{"formula": "fluorine-covered α-cristobalite SiO2(101) at 4.9 F atoms/nm²", "case": "etch step (*O)3SiF + ClF3(g) → (*O)2SiF2 + *OClF2 (ClF3 breaking the Si-O back bond), 1.63 nm² cell", "xc": "r2SCAN+rVV10", "zero-point vibrational energy (ZPVE) correction to the barrier height from the adsorbed state [eV]": 0.00, "zero-point energy correction to the TS energy with respect to the isolated reactants [eV]": 0.02, "ΔE_ZPE of adsorption into the pre-reaction state [eV]": 0.02}
{"formula": "BBr3(a) → BBr2(a) + Br(a) on the Mo(110) facet", "xc": "r2SCAN+rVV10//rev-vdW-DF2", "remark": "the same calculation in rev-vdW-DF2 missed its lab check; the saddle is mainly another motion than the bond's breaking; a reactant or product has no intact minimum", "transition-state energy relative to the adsorbed reactant [eV]": 0.06, "TS energy vs. gas-phase reactant [eV]": -0.90}
{"formula": "clean surface of amorphous HfO2", "case": "reaction Hf* + 4 Htfac(g) → Hf vacancy holding 4 H + Hf(tfac)4(g) (tfac = trifluoroacetylacetonate) at a top Hf atom (originally bonded to 5 O), 1.19 nm² cell", "xc": "rev-vdW-DF2//r2SCAN+rVV10", "remark": "r2SCAN+rVV10 missed its lab check on which materials etch; one patch of a glass that a learned potential made", "overall energy of reaction per atom etched [eV]": -3.66}
{"formula": "neutral N atom interacting with a neutral Zn atom in vacuum", "case": "lowest electronic state found, head-on collision, by centre-of-mass energy", "xc": "scalar-relativistic Hartree-Fock", "remark": "not checked against measurements", "minimum internuclear distance at a collision energy of 1 eV [angstrom]": 1.793, "minimum internuclear distance at a collision energy of 3 eV [angstrom]": 1.545, "minimum internuclear distance at a collision energy of 10 eV [angstrom]": 1.279, "minimum internuclear distance at a collision energy of 30 eV [angstrom]": 1.021, "minimum internuclear distance at a collision energy of 100 eV [angstrom]": 0.753, "minimum internuclear distance at a collision energy of 300 eV [angstrom]": 0.552}
{"formula": "gas-phase DEA channel Si(SiCl3)Cl + e⁻ → SiCl + SiCl3⁻", "xc": "PBE0-D3(BJ)//ωB97X-D3(BJ)", "remark": "not checked against measurements", "thermochemical threshold Eth(0 K) [eV]": -0.31}
{"formula": "amorphous phase of InGaZnO4 (3 K/ps quench)", "case": "Ga atom (bonded to 4 O; to 5 O without the defect; 2.13 Å from the defect) at an O vacancy holding one H (charge +1; as H on metal; the missing O was bonded to 2 Ga and 1 Zn; nearest metals Ga at 1.7 Å, Zn at 1.8 Å, Ga at 2.1 Å, Zn at 3.6 Å and In at 3.6 Å)", "xc": "r²SCAN", "remark": "not checked against measurements; a learned potential made the glass; includes a lasting rearrangement of the glass; without the cell's charged background, about 0.2 eV higher per unit of positive charge; with the core hole its sign may differ", "Ga 1s XPS binding energy shift (initial-state approximation) referenced to the mean of all Ga sites in the defect-free film [eV]": 0.19, "initial-state chemical shift of the Ga 1s XPS binding energy from the same atom's defect-free value [eV]": 0.25}
{"formula": "3C-SiC", "sg": "F-43m", "case": "P on Si's site, charge +1, no free-carrier scattering, 1e20 defects/cm³", "xc": "r2SCAN + T-matrix and Boltzmann transport", "remark": "this method missed its lab check on dopants that give free carriers", "avg. phonon-defect scattering rate (ΔM only, f = 2 THz) [ns⁻¹]": 0.00071, "avg. phonon-defect scattering rate (ΔM only, f = 3 THz) [ns⁻¹]": 0.0039, "avg. phonon-defect scattering rate (ΔM only, f = 4 THz) [ns⁻¹]": 0.014, "avg. phonon-defect scattering rate (ΔM only, f = 6 THz) [ns⁻¹]": 0.10, "avg. phonon-defect scattering rate (ΔM only, f = 8 THz) [ns⁻¹]": 0.64, "avg. phonon-defect scattering rate (ΔM only, f = 12 THz) [ns⁻¹]": 2.2}
{"formula": "bare W(110)", "case": "HfI4 adsorbed on a full inhibitor layer of butanethiol (bound by BuSH → C4H9* + S* + ½ H2; 2.7 per nm²), less one molecule per cell,, 1.48 nm² cell, gas at 10 Pa", "xc": "transition-state theory on rev-vdW-DF2//r2SCAN+rVV10", "remark": "not checked against measurements; with estimated vibrations", "log10(equilibrium coverage) of the molecularly adsorbed species at 250 °C, as a fraction of sites and with reactions neglected": 0.0}
{"formula": "normal Ga-O bond near the interface of a-Al2O3 on a-InGaZnO4", "case": "2.3 Å into the amorphous InGaZnO4 from interface 1, total charge 0, reaction: among the atoms of Ga-O + H2, a step that breaks Ga-O, In-O, In-O, In-O, Zn-O, Zn-O, Zn-O, O-Al and H-H and forms In-O, In-O, Zn-O, Zn-H, Zn-O, O-H and O-Al", "xc": "HSE06 + transition-state theory with a kT/h prefactor", "remark": "one path at one site in one model; a more direct path may be much lower; may include a change elsewhere in the stack; not checked against measurements", "log10(kf/s⁻¹) with zero-point energy correction at 125 °C": 1.3, "log10(kf/s⁻¹) with zero-point energy correction at 400 °C": 6.3, "log10 kr (s⁻¹, ZPE-corrected, T = 125 °C)": 8.7, "log10 kr (s⁻¹, ZPE-corrected, T = 400 °C)": 10.7}
{"formula": "β-Si3N4(0001) surface terminated with 6.0 NH2 and 6.0 NH per nm²", "case": "band of the N-H stretch of weakly hydrogen-bonded NH2 bonded to Hf and Si (one mode per cell) at the reacting site before the step N-HfCl3* + NH3 → N-HfCl2(NH2)* + HCl (earlier: HfCl4 binds at N-H and loses Cl as HCl), 1.5 nm² cell", "xc": "rev-vdW-DF2", "remark": "such values missed their lab check in r2SCAN+rVV10", "harmonic frequency ω [cm-1]": 3208}
{"formula": "amorphous In-Ga-Zn oxide (In:Ga:Zn = 4:2:3)", "case": "O atom (neighbours Ga at 1.83 Å (which has 4 O), In at 2.11 Å (5 O), In at 2.14 Å (5 O)), defect-free, quenched sample 2", "xc": "r²SCAN", "remark": "not checked against measurements; a learned potential made the glass", "O 1s XPS binding energy shift (initial-state approximation) referenced to the mean of all O sites in the defect-free film [eV]": -0.37}
{"formula": "α-Al2O3", "sg": "R-3c", "case": "Hg on Al's site, in its lowest form at each charge", "xc": "DD-r2SCAN", "remark": "the supercell may bias an open shell's anisotropy; not checked against measurements", "lowest eigenvalue of the elastic dipole tensor in charge state 0 (positive for lattice expansion) [eV]": 17.2, "P2 (q = 0), elastic dipole tensor eigenvalue with P1 ≤ P2 ≤ P3 (positive for expansion) [eV]": 20.5, "largest principal value of the elastic dipole tensor in charge state 0 (positive for lattice expansion) [eV]": 26.7}
{"formula": "bare Pnma-NiSi(010) (shortest cell edge along b)", "case": "surface Si atom (bonded to 6 Ni, and to Zr of the adsorbate; 1.4 Å below the adsorbate-free surface's top heavy atom) beside intact adsorbed ZrCl4, coverage 0.89 per nm²", "xc": "r2SCAN ΔSCF on r2SCAN+rVV10 geometries", "remark": "its lab check passed, but had no case like this; the thin slab distorts; the surface is metastable, as it has a lower form; a bond of the surface opens", "Si 2p3/2 core-level binding energy relative to EF (calibrated against one experimental peak) [eV]": 99.40, "Si 2p3/2 binding energy shift relative to the substrate peak [eV]": -0.17, "initial-state contribution to the Si 2p3/2 core-level shift relative to the substrate peak [eV]": -0.15, "Si 2p3/2 final-state shift vs. the substrate line [eV]": -0.02}
{"formula": "nitrogen-on-oxygen substitutional defect in amorphous indium-gallium-zinc oxide (In:Ga:Zn molar ratio of 4:1:1)", "case": "at an O site originally bonded to Ga at 1.82 Å, In at 2.11 Å, In at 2.17 Å", "xc": "DD-PBE0", "remark": "a learned potential made the glass; not checked against measurements, and a related check on crystals missed; a single hole may be bound too weakly; one site in one model", "effective two-electron correlation energy (U_eff) [eV]": 0.50}
{"formula": "molecular O2 at an interstitial site in a-In-Zn-O (In:Zn atomic ratio 1:2)", "case": "at a site beside a void where it rests at charge -1 as a superoxide ion, with O bonded to Zn at 2.08 Å, Zn at 2.15 Å, Zn at 2.49 Å, and O bonded to In at 2.22 Å, In at 2.47 Å, Fermi level at the conduction band minimum, against O2 gas", "xc": "HSE06", "remark": "a learned potential made the glass; not checked against measurements, and a related check on crystals missed; without dispersion; one site in one model", "defect formation energy E^f[X^q] for q = -2 [eV]": 0.39}
{"formula": "reaction Cu(hfac)(vtms)* → Cu(CF3C(O)CC(CF3)O)(vtms)* + H* on Al-terminated θ-CuAl2(001) precovered with 15.9 Al per nm²", "case": "1.83 nm² cell, hfac: hexafluoroacetylacetonate, vtms: vinyltrimethylsilane, SiC5H12", "xc": "RPBE//rev-vdW-DF2", "remark": "the surface itself rearranges; a bond is so stretched that an adsorbate may be little more than its pieces; an adsorbed state may be short-lived; it may split as it lands; the barrier may be far too high, as the path may not begin at the reactant's lowest pose", "transition-state energy relative to the adsorbed reactant [eV]": 2.10}
{"formula": "Ge", "sg": "Fd-3m, No. 227", "case": "under a constant hydrostatic tension of 2 GPa, in shear on (111) along [11-2], other stresses relaxed, stress and strain counted from the hydrostatic state", "xc": "PBEsol", "remark": "not checked against measurements", "theoretical shear strength at the first true-stress peak [GPa]": 4.90, "engineering shear strain γm corresponding to the stress maximum [%]": 28}
{"formula": "elementary step AlHBr2* + * → AlBr2* + H* on Al3Ti(110) with Al termination", "xc": "rev-vdW-DF2", "remark": "this method missed its lab check", "transition-state energy relative to the adsorbed reactant [eV]": 0.40, "TS energy vs. gas-phase reactant [eV]": -1.72}
{"formula": "rhombohedral LiNbO3", "sg": "R3c, No. 161", "case": "H_{i} defect", "xc": "r2SCAN with HSE06 band edges", "remark": "a lower state may be missing; not checked against measurements", "most positive stable charge [e]": 1, "minimum stable charge state [e]": -1}
{"formula": "Si0.5Ge0.5(100)(2×1) with one H per dimer atom", "case": "etch step (*Ge)2(*GeH)SiH + HF(g) → (*Ge)2SiHF + *GeH2 (HF breaking the Si-Ge dimer bond), at a site where one Si atom starts bonded to H at 1.49, Ge at 2.38, Ge at 2.39, Ge at 2.44 Å, 1.22 nm² cell", "xc": "r2SCAN+rVV10", "remark": "this method missed its lab check on barriers; one random arrangement of the alloy", "E(TS) − E(adsorbed state) [eV]": 1.45, "transition-state energy relative to the separated reactants [eV]": 1.22, "Ea,rev [eV]": 2.38, "max_(i<j) (Ej − Ei) along the reaction path [eV]": 1.45}
{"formula": "AlN(0001) with three NH2 and one NH3 per four outermost Al atoms, one on each", "case": "F atom (in C4HF5; bonded to C; F-C 1.39 Å; one of 3 alike) of reacted hexafluorobutadiene (split into C4HF5 (with H from the slab, on N) and F (with no bond to the surface)), coverage 1.00 per nm²", "xc": "r2SCAN ΔSCF on r2SCAN+rVV10 geometries", "remark": "not checked against measurements; the slab has an unscreened polarization field; other products may be lower", "EB(F 1s) − EB(F 1s of gaseous C4F6, site bonded to C at 1.31 Å) [eV]": -4.59, "initial-state part of the F 1s shift (relative to F bonded to C in gaseous C4F6, 1.31 Å from its heavy neighbour) [eV]": -3.09, "final-state (screening) part of the F 1s shift (relative to F bonded to C in gaseous C4F6, 1.31 Å from its heavy neighbour) [eV]": -1.50}
{"formula": "Pd5SnP", "sg": "P4/mmm", "case": "r2SCAN structure", "xc": "PBEsol", "vF (Fermi-surface average) [×10⁵ m/s]": 5.91}
{"formula": "rearranged FeI2(CO)3⁺ → FeI(CO)3 + I⁺ (gas phase)", "xc": "ωB97M-V//ωB97X-D3(BJ)", "remark": "not checked against measurements; includes a large, rough spin-orbit shift; a ground state's spin is unsure; spin-contaminated; lacks the spin-orbit correction", "dissociation energy (T = 0 K) [eV]": 3.77}
{"formula": "initially unpassivated copper (111) surface with chlorine adsorbed to an areal density of 18.2 atoms/nm²", "case": "0.66 nm² cell", "xc": "r2SCAN+rVV10", "remark": "a rebuilt layer, which a real surface needn't reach; from a provisional projection; r2SCAN+rVV10's magnetism here may be an artefact", "ICOHP_avg,before of retained Cu–Cu back bonds for surface Cu that ends up bonded to 2 added Cl [eV]": -0.83, "mean ICOHP of the intact Cu–Cu back bonds after modification, for surface Cu bonded to 2 added Cl [eV]": -0.79}